DFT results

1. F on the O sublattice in amorphous HfO2/amorphous SiO2 between TiN(001) electrodes with 1.7 excess O per square nanometre, 5.4 Å from the electrode's outer plane at interface 1 (with the amorphous HfO2), in the amorphous HfO2, at a site bonded to 4 Hf, 8.6×10¹³ per cm²: hybrid DFT (HSE06) (remark: one site in one model; includes another atom's leaving its site) equilibrium defect charge state at the electrode's Fermi level 1 e, Bader electrons gained by the electrode from the defect 0.55, d_min of the F atom (bond to Hf) 2.200 Å, atoms-in-molecules (AIM) net charge on the fluorine atom -0.82 e